First-principles data

According to GGA-PBEsol, ordered Ta0.5Nb0.5P (space group Cm, #8) has a DOS within ~0.4 eV of EF of 0.235 states/eV per atom and a configurational energy (Pmm2 ordering taken as zero) of 0.108 meV/atom.
According to GGA-PBEsol, cubic ceria (+0.5% isotropic strain within the (111) plane) has an ε(0) of 29.6. Experimentally, unstrained CeO2 (Fm-3m) has a static permittivity of 26 (bulk).
At the HSE06@PBE level, a freestanding sheet of cadmium iodide (CdI2) (strained +3% along both in-plane axes) shows an ionization potential of 7.06 eV.
At the r²SCAN+D3(BJ) level, Cs2SnCdCl6 (space group P4/mmm) (remark: doubtful: it includes the strain energy of another functional's geometry) shows a formation enthalpy of -1.75 eV/atom.
According to DFT-LDA, Ga3PAsSb (space group Imm2) has a formation enthalpy of -0.23 eV/atom.
According to GGA-PBEsol, TaVWN3 (space group Amm2) (at 3 GPa) has a DOS within ~0.2 eV of EF of 0.394 states/eV per atom.
According to GGA-PBE, Li2BiNbO6 (space group R-3) (at 6 GPa) has a relative volume variation of -4.453 %.
At the GGA-PBE level, Ag3 Cl4 Li1 (space group C2/m, #12) (+3% isotropic strain within the (001) plane) shows a calculated band gap of 1.35 eV.